DFT results

r2SCAN+rVV10 run on V_O–F pair near the amorphous Al2O3/1L MoS2 heterointerface, 1.5 Å into the a-Al2O3 from interface 1 (remark: one site in one model; shallow levels aren't counted) finished: thermodynamically stable charge state over the entire 1L-MoS2 band gap = 1 e